Simulation summary

ordered Sr0.5Ca0.5At2 (space group #10)
functional: r²SCAN+rVV10
Ca quadrupolar coupling magnitude: 0.215 MHz
max. NQR freq. (Ca): 0.045 MHz

Zr3Ir7Si4 (space group C2/m)
functional: r2SCAN meta-GGA
D(EF) with spin-orbit interaction: 0.35 per eV per atom
E_coh (SOC): 6.75 eV per atom